AlMe3 adsorbed on hydroxylated monoclinic HfO2(001), with 7.6 bridging OH per nm², coverage 0.95 per nm², intact; r²SCAN+rVV10; d_min(C_ads-Hf_surf) 2.78 angstrom; d_min(Al_ads-O_surf) 1.84 angstrom; largest Δd(Al-C) on adsorption 0.081 angstrom